PdPb<sub>2</sub>(101) surface (I4/mcm, #140), 6.8-Å-thick slab by PBE (remark: doubtful) -> density of states within about 0.2 eV of the Fermi level 0.701 states/eV per atom
MgCdSe<sub>2</sub> (P3m1, #156), substitutional P on the Se site (PSe) (next to 1 Cd and 3 Mg), 25% P-doped by PBE0 (remark: doubtful) -> net spin moment of the cell 0.375 μB, largest spin moment on one atom 0.222 μB